DFT results

Calculations on A15 V$_3$Sb with PET-OMat-S (machine-learned potential) yield a heat of formation of -0.20 eV per atom.

Calculations on Hf1 Si4 W1 in C2/m, #12 with DFT-PBE yield a heat of formation of -0.33 eV per atom.